First-principles data

According to SevenNet-l3i5 (machine-learned potential), Sr2TiRuO6 [P4/mbm] (+1% biaxial strain in the (001) plane) has a volume per atom of 12.5 Å³/atom.
At the PBE+U level, tetragonal nickel oxide (NiO) [No. 131] shows a calculated bandgap energy of 1.22 eV. Experimentally, NiO (rocksalt, Fm-3m) has a band gap of 4.2 eV.
At the r2SCAN meta-GGA level, monoclinic CaBAs [No. 12] shows a minimum first-shell distance around As of 2.487 Å and a distance from As to its farthest first-shell neighbor of 2.713 Å.
At the HSE06@PBE level, rhombohedral SnCd$_{2}$GeO$_{6}$ [No. 146] (+1% biaxial strain parallel to (0001), zero out-of-plane strain) shows a calculated bandgap energy of 1.89 eV.
At the DFT (PBE) level, trigonal Ni$_{3}$PdSi$_{2}$ [No. 164] (under 3 GPa pressure) shows a volume per atom of 11.8 Å³/atom.
At the MACE-MPA-0 (machine-learned potential) level, orthorhombic GeSn$_{2}$SiO$_{8}$ [No. 35] shows a formation energy from the elements of -1.98 eV/atom.
At the DFT (PBE) level, Hf2PtNiGe2 [P-4m2] (-1% biaxial strain in the (001) plane) shows a min. optical phonon freq. at Γ (imag. as negative) of 106.2 cm^-1.
According to DFT-LDA, rutile-type zirconia [No. 136] (remark: doubtful: it includes the strain energy of another functional's geometry) has a formation energy from the elements of -3.73 eV/atom. As measured, ZrO2 (phase not stated) has a formation enthalpy of -1100 kJ/mol (298 K).
At the DFT (PBEsol) level, CoAuCu2Sn4 [P2/m] (-1% biaxial strain in the (001) plane) shows a calculated bandgap energy of 0.00 eV.
At the SevenNet-l3i5 (machine-learned potential) level, Ga2Al3As3Sb2 [R3m] (+1% biaxial strain in the (11-20) plane) shows an E(ε) − E(0) of 1.610 meV/atom and an average in-plane stress (tensile positive) of 0.976 GPa.
According to vdW-DF2, MgCd4ZnS6 [P3m1] (+1.2% biaxial strain in the (10-10) plane) has a m$_{e}$* of 0.16 m₀.
According to DFT (PBEsol), monoclinic Cu$_{2}$Co [No. 12] has a volume per atom of 11.1 Å³/atom.